Formula, Case, Functional, Remark, BE(Ru 3d5/2) relative to the Fermi edge with single-line experimental calibration [eV], Ru 3d5/2 BE shift from the substrate signal [eV]
Ru(0001) with a quarter monolayer of atomic oxygen adsorbed at hcp hollows in a (2×2) arrangement, "surface Ru atom (bonded to O and 9 Ru, and to Cl of the adsorbate; 1.1 Å below the adsorbate-free surface's top heavy atom; one of 2 alike) beside reacted MoOCl4 (split into Cl3MoO (on O and Ru) and Cl (on Ru)), θ = 0.99 nm⁻²", PBEsol ΔSCF on r²SCAN+rVV10 geometries, "its lab check passed, but had no case like this; other products may be lower", 280.15, 0.16